Crystal & System & Method & Remark & Result \\
\hline
amorphous SiO2 surface carrying 4.1 × 10¹⁴ OH/cm² & band of the umbrella of CH3 bonded to O (one mode per cell) at the reacting site after the step O-H* + SiMe3(OMe) → O-SiMe2(OMe)* + CH4, 1.5 nm² cell & DFT (PBEsol) & not checked against measurements; one small patch, and a learned potential made the glass; the product may have lower forms; rough, from few k-points & IR intensity per cell summed over both in-plane directions 0.6 km/mol \\
ferroelectric orthorhombic HfO2 & (C_O + Si_Hf) complex, charge -1, spin 1/2, on the O site with 4 Hf at a mean 2.18 Å, about C1 symmetry, nucleus: C with 1 Si at 1.86 Å and 3 Hf at 2.32 to 2.42 Å, part of the defect and with the most spin & PBEsol on HSE06 geometries & this charge is never the stable one; the electron may be partly the host's own & ¹³C isotropic hyperfine parameter a_iso 52.1 MHz; anisotropic ¹³C HFC A_aniso (A∥ = A_iso + 2A_aniso) 55.8 MHz; spin density integrated over the atom's Voronoi cell 0.653 electrons \\